{"formula": "monoclinic hafnia", "case": "N-on-O substitution next to a F-on-O substitution, charge -1, spin 1/2, on the O site with 4 Hf at a mean 2.20 Å and the O site with 3 Hf at a mean 2.08 Å, about C1 symmetry, nucleus: Hf with 6 O at 2.07 to 2.28 Å and 1 F at 2.17 Å, with the most spin", "xc": "HSE", "remark": "hardly checked against measurements for such a metal; the orbital term is left out, and may be large; the isotropic part lacks core polarization", "isotropic ¹⁷⁷Hf hyperfine coupling a [MHz]": -12.6, "axial ¹⁷⁷Hf hyperfine coupling b (A∥ = a + 2b) [MHz]": 7.49}